Crystal & Space group & Case & Theory & Remark & Result \\
\hline
monoclinic Li$_2$SiSe$_2$S & Cc & - & HSE06 hybrid DFT & - & average distance between Se and its 4 nearest neighbours 2.486 angstrom; average distance between S and its 4 nearest neighbours 2.329 angstrom \\
rhombohedral ordered Hg$_{0.2}$Zn$_{0.8}$Te & R3m & P = 1 GPa & HSE06 hybrid DFT & - & computed E$_{gap}$ 1.36 eV \\
rhombohedral Y$_2$LuAlO$_6$ & R$\bar{3}$ & - & DFT (PBEsol) & - & electron band mass 0.53 m_e \\
orthorhombic Ca$_2$MgRu$_2$ & Immm & - & DFT-LDA & - & density of states within about 0.2 eV of the Fermi energy 0.359 states/eV per atom \\
rhombohedral Cd$_2$Zn$_3$Se$_3$Te$_2$ & R3m & under biaxial strain of +0.5% in the (11$\bar{2}$0) plane & HSE06 hybrid DFT & - & computed E$_{gap}$ 0.87 eV \\
BaCaGeS4 & P21/m & - & r2SCAN meta-GGA & - & average electronic part of the relative permittivity 4.666; static refractive index n(0) averaged over directions 2.160 \\
tetragonal HfPt$_5$Al & P4/mmm & - & DFT (PBEsol) & - & computed E$_{gap}$ 0.00 eV \\
monoclinic W$_2$S$_3$O$_3$ & C2/m & - & HLE17 & - & density of states within about 0.4 eV of the Fermi energy 0.156 states/eV per atom \\
tetragonal SrCuZnGa$_2$ & I$\bar{4}$m2 & constrained to the SrAuZnGa$_2$ lattice & r2SCAN meta-GGA & - & average distance from each atom to its closest neighbor 2.731 angstrom; average distance from the Cu site to its 4 nearest neighbors 2.561 angstrom \\
orthorhombic Ca$_4$Bi$_6$O$_{13}$ & Amm2 & P = 20 GPa & HSE06 hybrid DFT & - & longest center-to-vertex distance in the O coordination polyhedron 2.397 angstrom; volumetric strain -17.26 % \\
tetragonal YHfNi & P4/nmm & - & PET-OMat-S (machine-learned potential) & - & enthalpy of formation -0.34 eV/atom \\
marcasite-type RuN$_2$ & - & [001] axis strained uniaxially by +4.5% & HSE12s & - & density of states within about 0.2 eV of the Fermi energy 0.179 states/eV per atom; energy difference ΔE with respect to the unstrained lattice 21.59 meV/atom; uniaxial stress (+ tensile, − compressive) 17.57 GPa \\
orthorhombic ordered AlAs$_{0.5}$Sb$_{0.5}$ & Pmn2$_1$ & - & SCAN & - & electron band mass 0.34 m_e \\
orthorhombic Al$_2$Ga$_2$Sb$_3$P & Cmm2 & - & rev-vdW-DF2 & - & enthalpy of formation -0.19 eV/atom \\
rhombohedral PtZrF$_6$ & R$\bar{3}$ & - & DFT (PBEsol) & without LO-TO splitting & maximum zone-center phonon frequency (no LO-TO splitting) 603 cm^-1 \\
cubic Ba$_2$ZnPb & Fm$\bar{3}$m & - & DFT (PBEsol) & - & average volume per atom 35.5 A^3/atom \\